With RPBE//r2SCAN+rVV10, we obtain for initially clean Si(100)-p(2×2) with buckled dimers after adsorption of 6.8 HCl molecules per nm² (1.18 nm² slab cell) (remark: a rebuilt layer, which a real surface needn't reach; r2SCAN+rVV10 missed its lab check on level shifts) a modification-induced vacuum level shift, measured against the potential deep inside the slab of 0.43 eV.
With HSE06//r2SCAN+rVV10, we obtain for HF-dosed β-Si3N4(0001) with 6.0 nm⁻² NH2 and 6.0 nm⁻² NH, at HF coverage 1.3 nm⁻² (1.50 nm² slab cell) a modification-induced vacuum level shift, measured against the potential deep inside the slab of 0.46 eV.
With HSE06//r2SCAN+rVV10, we obtain for originally bare AlN(10-10) in which 4.3 N per nm² were replaced by 3 Br apiece (0.93 nm² slab cell) (remark: a rebuilt layer, which a real surface needn't reach) a modification-induced vacuum level shift, measured against the potential deep inside the slab of 2.69 eV.
With HSE06//r2SCAN+rVV10, we obtain for a rearranged configuration of clean monoclinic HfO2(001) after HCl adsorption at 11.4 molecules/nm² (1.05 nm² slab cell) (remark: a rebuilt layer, which a real surface needn't reach) a modification-induced vacuum level shift, measured against the potential deep inside the slab of 0.31 eV.
Calculations on Si0.5Ge0.5(100)-(2×1), with one Cl on each dimer atom, after replacing 0.8 Cl per nm² by F (1.23 nm² cell) with r2SCAN+rVV10 (remark: one random arrangement of the alloy; this method missed its lab check on level shifts) yield a modification-induced vacuum level shift, measured against the potential deep inside the slab of 0.07 eV.